Simulation summary

surface reaction cyclo[CCCH2CHCHCHCH2CH](ads) → cyclo[CCCH2CHCHCCH2CH](ads) + H(ads) on Rh(111); optB88-vdW//rev-vdW-DF2 (remark: the same calculation in rev-vdW-DF2 missed its lab check); activation barrier from the adsorbed reactant: 0.73 eV
surface reaction HCN_ads → CN_ads + H_ads on tetragonal MoSi2(110) terminated by both Mo and Si atoms; optB88-vdW//rev-vdW-DF2 (remark: the same calculation in rev-vdW-DF2 missed its lab check; a much lower path may exist); activation barrier from the adsorbed reactant: 1.58 eV; energy of the transition state relative to the gas-phase reactant: -0.57 eV
the reaction CH2C(C)C(C)CH2O* → CH2C(C)C(C)CH2* + O* on Ru(0001); rev-vdW-DF2 (remark: this method missed its lab check); activation barrier from the adsorbed reactant: 0.48 eV
dissociation of Ta(NH3)I* into Ta(NH2)I* and H* on N-terminated ε-TaN(10-11); rev-vdW-DF2 (remark: this method missed its lab check; the barrier may be too low, as DFT didn't follow the whole path); activation barrier from the adsorbed reactant: 0.58 eV
reaction CH2CCH* → CH2* + CHC* on Si-terminated MnP-type RhSi(011) (axes b < a < c); rev-vdW-DF2 (remark: this method missed its lab check); activation barrier from the adsorbed reactant: 1.57 eV
MoO2Cl2* → MoO2Cl* + Cl* on Mo(110); RPBE//rev-vdW-DF2 (remark: it probably has a faster way to split); activation barrier from the adsorbed reactant: 0.49 eV; energy of the transition state relative to the gas-phase reactant: -2.39 eV
reaction EtCpH* → (EtCp)* + H* on Al-terminated RuAl(100), EtCpH: 1-ethylcyclopentadiene; optB88-vdW//rev-vdW-DF2 (remark: the same calculation in rev-vdW-DF2 missed its lab check); activation barrier from the adsorbed reactant: 0.59 eV; energy of the transition state relative to the gas-phase reactant: -0.98 eV
CH3CHCH2* → CH2CHCH2* + H* on Ir(111); RPBE//rev-vdW-DF2; activation barrier from the adsorbed reactant: 0.69 eV; energy of the transition state relative to the gas-phase reactant: 0.32 eV
the reaction AlCpCl2* → AlCpCl* + Cl* on Al/Sc-terminated Al3Sc(111); r2SCAN+rVV10//rev-vdW-DF2 (remark: the same calculation in rev-vdW-DF2 missed its lab check); activation barrier from the adsorbed reactant: 0.19 eV; energy of the transition state relative to the gas-phase reactant: -1.67 eV
elementary step C2H2* → 2CH* on the W(110) surface; rev-vdW-DF2 (remark: this method missed its lab check); activation barrier from the adsorbed reactant: 1.08 eV; energy of the transition state relative to the gas-phase reactant: -3.45 eV
the reaction Ti(HN(CH3)2)(N(CH3)2)(NH2)* → Ti(N(CH3)2)(NH2)* + HN(CH3)2* on N/Ti-terminated TiN(100); rev-vdW-DF2 (remark: this method missed its lab check); activation barrier from the adsorbed reactant: 0.63 eV
the reaction CH3CCHCCH2* → CH3CCHCCH* + H* on Ni/Si-terminated NiSi(111); r2SCAN+rVV10//rev-vdW-DF2 (remark: the same calculation in rev-vdW-DF2 missed its lab check); activation barrier from the adsorbed reactant: 1.03 eV